Simulation summary

| Crystal | Case | Theory | Remark | ⟨d_NN⟩ around S [Å] | Distance from S to its closest neighboring atom [Å] | Maximum S–ligand bond length [Å] | Deviation of the sulfur position from the ideal site [Å] | Mean nearest-neighbour distance at the substitution site in the pristine host [Å] |
|---|---|---|---|---|---|---|---|---|
| S-doped InAlP2 (P4̅m2), 3.12% S_P, 6.8×10²⁰ cm⁻³ | ordered alloy, periodic array of neutral dopants, at the undoped r2SCAN lattice, site symmetry mm2 | r²SCAN | not checked against measurements | 2.545 | 2.420 | 2.670 | 0.02 | 2.463 |